Computed values

Task: estimate the HSE06 result for ordered Sc$_{0.2}$In$_{0.8}$N (No. 87) (remark: without LO-TO splitting).
Answer: top optical phonon 531 cm⁻¹

Task: estimate the r2SCAN+SOC result for HfWSn (No. 139).
Answer: energy of formation -0.07 eV per atom

Q: What does GAM give for Sc$_2$AlN$_3$ (No. 139) (+1.5% strain applied along the [001] axis)?
A: The energy relative to the unstrained cell is 1.661 meV/atom and the uniaxial stress, positive in tension is 3.480 GPa.

Task: estimate the PBEsol+DMFT result for PdAgO$_2$ (No. 12).
Answer: largest lasting moment of a d shell in the paramagnet 0.029 μB and largest instantaneous moment of a d shell 1.129 μB

Q: What does PBEsol give for CaCu$_2$GaSi (No. 107)?
A: The resistivity at 300 K is 14.5 μΩ cm.

Q: What does r²SCAN give for Hf$_2$CoN (No. 63) (-1.6% strain applied along the [010] axis)?
A: The lowest optical phonon at the zone centre (negative if imaginary) is 32.76 cm⁻¹.

Q: What does r²SCAN give for Zn$_7$P (No. 225)?
A: The energy of formation is 0.11 eV per atom.

Task: estimate the r²SCAN result for ZnSnO3 (C2/m).
Answer: mean electron mass 0.25 electron masses

Q: What does r²SCAN give for KCsAl$_2$Si$_2$ (No. 99)?
A: The energy of formation is -0.13 eV per atom.

Q: What does r²SCAN give for AgMg$_2$Ga (No. 160) (remark: doubtful)?
A: The density of states within about 0.2 eV of the Fermi level is 0.312 states/eV per atom.

Q: What does r²SCAN give for Pt (platinum) (No. 225) (+2% strain applied along the [111] axis)?
A: The resistivity at 300 K is 10.5 μΩ cm.
As measured, unstrained Pt (Fm-3m) has a resistivity of 10.5 μΩ cm (bulk).

Task: estimate the PBEsol on HSE06 bands + SOC result for ZrSnC$_2$ (No. 156).
Answer: electron mobility at 300 K (mean over directions) 251.3 cm²/(V s), electron mobility at 300 K (in the basal plane) 374.8 cm²/(V s), electron mobility at 300 K (along c) 4.407 cm²/(V s), hole mobility at 300 K (mean over directions) 41.97 cm²/(V s), hole mobility at 300 K (in the basal plane) 23.82 cm²/(V s) and hole mobility at 300 K (along c) 78.28 cm²/(V s)

Task: estimate the HSE06 result for BaRhAs$_2$ (No. 166).
Answer: calculated band gap 0.00 eV

Q: What does PBEsol give for ordered Sn$_{0.25}$Ge$_{0.75}$S$_2$ (No. 81)?
A: The volume is 24.5 Å³ per atom.

Task: estimate the r²SCAN result for TaC$_2$ (No. 191).
Answer: energy of formation 1.39 eV per atom

Q: What does HSE06+D3(BJ) give for In$_2$Ga$_2$STe$_3$ (No. 156) (under biaxial strain of +3% in the (0001) plane, other dimensions fixed)?
A: The calculated band gap is 0.62 eV.

Q: What does rev-vdW-DF2 give for Ca$_2$PtAu (No. 38)?
A: The energy of formation is -0.87 eV per atom.

Task: estimate the WC result for RhB$_2$ (No. 59).
Answer: density of states within about 0.2 eV of the Fermi level 0.471 states/eV per atom

Q: What does PBEsol give for CsInW$_2$O$_8$ (No. 164) ((10$\bar{1}$0)-plane biaxial strain: -3%)?
A: The volume is 19.4 Å³ per atom.

Q: What does r²SCAN give for MgFeGa (No. 107) (remark: not the ground state)?
A: The density of states within about 0.2 eV of the Fermi level is 0.585 states/eV per atom, the mean Fermi velocity is 3.770 10⁵ m/s, the spin polarisation near the Fermi level is -49.58 % and the largest spin moment on one atom is 2.410 μB.

Q: What does RPA@r2SCAN give for WAl$_3$ (No. 123)?
A: The energy of formation is 0.04 eV per atom.

Task: estimate the PET-OMAD-S (machine-learned potential) result for AgZnSn (F-43m).
Answer: bulk modulus 72 GPa

Q: What does TM give for ScGaAlN3 (P3m1) (+1.5% biaxial strain in the (0001) plane, other dimensions held)?
A: The energy relative to the unstrained cell is 7.111 meV/atom and the mean in-plane stress, positive in tension is 8.164 GPa.

Q: What does r²SCAN give for CuSnBi (No. 186) (at p = 1 GPa)?
A: The change in volume is -1.962 %.